{"compound": "RhMo3", "space_group": "Pm-3n", "method": "PET-OMAD-S (machine-learned potential)", "lowest optical-branch frequency at the BZ center (negative for an imaginary mode) [cm^-1]": 103.9}
{"compound": "CdSnMg2S4", "space_group": "C2/m", "method": "PET-MAD-S 1.6 (machine-learned potential)", "lowest optical-branch frequency at the BZ center (negative for an imaginary mode) [cm^-1]": 72.05}
{"compound": "NiPt2Zr", "space_group": "I4/mmm", "method": "PET-OMat-S (machine-learned potential)", "lowest optical-branch frequency at the BZ center (negative for an imaginary mode) [cm^-1]": 100.7}
{"compound": "RuNiGe2", "space_group": "P2_1/m", "method": "PBEsol", "lowest optical-branch frequency at the BZ center (negative for an imaginary mode) [cm^-1]": 102.5}
{"compound": "Au3AsO6", "space_group": "Cmmm", "method": "SevenNet-l3i5 (machine-learned potential)", "lowest optical-branch frequency at the BZ center (negative for an imaginary mode) [cm^-1]": -297.6}
{"compound": "In2CuYb", "space_group": "Cmcm", "method": "MACE-MPA-0 (machine-learned potential)", "lowest optical-branch frequency at the BZ center (negative for an imaginary mode) [cm^-1]": 53.35}
{"compound": "Sr2SiCN4", "space_group": "C2/m", "method": "PBEsol", "lowest optical-branch frequency at the BZ center (negative for an imaginary mode) [cm^-1]": 104.1, "mean high-frequency relative permittivity": 4.019, "mean long-wavelength refractive index": 2.005}
{"compound": "C30H10F6N2O4S2", "space_group": "P2_1/c", "method": "r2SCAN+D3(BJ)", "lowest optical-branch frequency at the BZ center (negative for an imaginary mode) [cm^-1]": 31.56}
{"compound": "TaNbSn4", "space_group": "I422", "method": "HSE06", "lowest optical-branch frequency at the BZ center (negative for an imaginary mode) [cm^-1]": 84.89}
{"compound": "Ag4Ni3Rh", "space_group": "R3m", "method": "PET-OMat-S (machine-learned potential)", "lowest optical-branch frequency at the BZ center (negative for an imaginary mode) [cm^-1]": 33.53}
{"compound": "ZnPb4Se2Te3", "space_group": "I4mm", "method": "GFN1-xTB (tight binding)", "lowest optical-branch frequency at the BZ center (negative for an imaginary mode) [cm^-1]": -53.82}
{"compound": "CoTaHfSi2", "space_group": "I-4m2", "method": "r2SCAN", "remark": "doubtful", "lowest optical-branch frequency at the BZ center (negative for an imaginary mode) [cm^-1]": -59.01}
{"compound": "Ga3Al2As2Sb3", "space_group": "I-4m2", "method": "PBEsol", "lowest optical-branch frequency at the BZ center (negative for an imaginary mode) [cm^-1]": 45.09}
{"compound": "MnCoY", "space_group": "Pmma", "method": "r2SCAN", "lowest optical-branch frequency at the BZ center (negative for an imaginary mode) [cm^-1]": 95.86}
{"compound": "BeSnPAs", "space_group": "Cc", "method": "PBEsol", "lowest optical-branch frequency at the BZ center (negative for an imaginary mode) [cm^-1]": 84.82}
{"compound": "Al3CoPt2Hf3", "space_group": "P-62m", "method": "SevenNet-l3i5 (machine-learned potential)", "lowest optical-branch frequency at the BZ center (negative for an imaginary mode) [cm^-1]": 56.21}